{"compound": "Sb4SSe2Te3", "space_group": "Cm, monoclinic", "system": "2D form, 3-layer slab", "method": "hybrid DFT (HSE06)", "computed lowest direct band-gap energy E_dir [eV]": 0.457}
{"compound": "MoSSe", "space_group": "P-3m1, trigonal", "system": "neutral vacancy on the Se sublattice, 24-atom supercell, referenced to the pure elements", "method": "SCAN", "remark": "doubtful: it includes the strain energy of another functional's geometry", "formation enthalpy [eV]": 2.72}
{"compound": "ZrHfC2", "space_group": "R-3m, rhombohedral", "system": "substitutional B on the C site, on 1 of 14 sublattice sites", "method": "DFT-PBEsol", "unit cell dimension a [Å]": 3.288, "lattice parameter c [Å]": 16.09, "average distance from the dopant site to its 6 nearest neighbors [Å]": 2.369, "relative change in mean atomic volume [%]": 0.720}
{"compound": "Heusler AlRu2Ti", "space_group": "Fm-3m, cubic", "system": "neutral Ti-on-Ru antisite, 32-atom supercell, referenced to the pure elements", "method": "AM05", "remark": "doubtful: it includes the strain energy of another functional's geometry", "formation enthalpy [eV]": 0.55}
{"compound": "MgAu", "system": "(110) film, about 9 Å thick", "method": "DFT-PBEsol", "work function [eV]": 4.01}
{"compound": "PdNiSi2", "space_group": "Pmn21", "system": "(010) surface, 10.7 Å film", "method": "DFT-PBEsol", "work function [eV]": 4.79}
{"compound": "ZnHgCdS3(010) surface", "space_group": "Imm2, orthorhombic", "system": "7.9 Å slab", "method": "PBE+D3(BJ)", "remark": "doubtful: it includes the strain energy of another functional's geometry", "surface energy [J/m2]": 0.60}
{"compound": "AlCo2Ti(110) surface", "space_group": "P4/mmm, tetragonal", "system": "4.2 Å slab", "method": "DFT-PBE", "magnetization M [μB/atom]": 0.00}
{"compound": "LiAlO2", "space_group": "P41212", "system": "(001) surface, 9.4 Å film", "method": "HSE06@PBE", "computed band gap [eV]": 5.52}
{"compound": "Al2BaTe4(100) surface", "space_group": "I422, tetragonal", "system": "4.2 Å slab", "method": "DFT-PBEsol", "average nearest-neighbor distance ⟨dNN⟩ [Å]": 2.760, "film thickness t from the outermost nuclear positions [Å]": 2.817, "smallest interatomic separation [Å]": 2.636}
{"compound": "CoPt", "space_group": "C2/m", "system": "(001) surface, 13.3 Å film", "method": "DFT-PBEsol", "magnetization M [μB/atom]": 1.13}
{"compound": "cubic aluminum monophosphide", "method": "DFT (r2SCAN)", "unit cell dimension a [Å]": 5.482, "mass density [g/cm^3]": 2.337, "average nearest-neighbor distance ⟨dNN⟩ [Å]": 2.374, "average nearest-neighbor distance around Al (CN = 4) [Å]": 2.374, "experiment": "a = 5.42 Å (zinc blende), density 2.4 g/cm³ (cubic, 300 K)"}
{"compound": "GaAl3P2As2", "space_group": "Pm", "system": "Sn substituting for Ga, 1 in 4", "method": "DFT (r2SCAN)", "unit cell dimension a [Å]": 6.862, "b-axis lattice constant [Å]": 3.954, "lattice parameter c [Å]": 6.855, "average distance from the dopant site to its 4 nearest neighbors [Å]": 2.588, "relative change in mean atomic volume [%]": 1.576}
{"compound": "Ga2AlAs3", "space_group": "P3m1", "system": "(11-20) surface, 8.1 Å film", "method": "DFT (r2SCAN)", "remark": "doubtful: it includes the strain energy of another functional's geometry", "surface energy [J/m2]": 0.75}
{"compound": "Sb2SSeTe", "space_group": "R3m, rhombohedral", "method": "PBE+D3(BJ)", "elastic stiffness constant C13 [GPa]": 24.39, "elastic stiffness constant C33 [GPa]": 44.32, "elastic stiffness constant C44 [GPa]": 31.68, "νH": 0.239}
{"compound": "SiGeO4", "space_group": "P21, monoclinic", "method": "DFT-PBE", "computed band gap [eV]": 4.73}
{"compound": "ZnCdCl4", "space_group": "C2/m, monoclinic", "system": "2D form, layer count 1", "method": "PET-OMAD-S+D3(BJ) (machine-learned potential)", "energy of cleavage [J/m2]": 0.29}
{"compound": "YAl2", "space_group": "Fd-3m", "system": "Sn substituting for Al, 1 in 16", "method": "DFT (r2SCAN)", "unit cell dimension a [Å]": 7.886, "average distance from the dopant site to its 6 nearest neighbors [Å]": 2.881, "relative change in mean atomic volume [%]": 1.348}
{"compound": "Sn2Ge2S3Te", "space_group": "Pm, monoclinic", "method": "HSE06@PBE", "computed lowest direct band-gap energy E_dir [eV]": 0.942}
{"compound": "AlGaNP", "space_group": "P3m1, trigonal", "system": "neutral vacancy on the Ga sublattice, calculated in a cell of 36 atoms", "method": "DFT-PBE", "average outward breathing displacement of the defect's nearest neighbours [Å]": 0.270, "max. displacement of host atoms [Å]": 0.453}
{"compound": "Nb2LiNaBr12", "space_group": "Pc, monoclinic", "method": "MACE-MPA-0+D3(BJ) (machine-learned potential)", "formation energy from the elements [eV atom⁻¹]": -1.32}
{"compound": "GaAl5Sb6", "space_group": "Cm", "system": "Te substituting for Sb (site 2 of 6), 8.33% Te", "method": "DFT-PBEsol", "unit cell dimension a [Å]": 18.90, "b-axis lattice constant [Å]": 4.395, "lattice parameter c [Å]": 8.767, "average distance from the dopant site to its 4 nearest neighbors [Å]": 2.757, "relative change in mean atomic volume [%]": 0.992}
{"compound": "beta-gallium sesquioxide", "space_group": "C2/m, monoclinic", "method": "DFT-PBEsol", "formation energy from the elements [eV atom⁻¹]": -1.97, "experiment": "formation enthalpy -1089.1 kJ/mol (β, monoclinic)"}
{"compound": "PtTeSe", "space_group": "P3m1", "method": "PBE+D3(BJ)", "computed band gap [eV]": 0.00}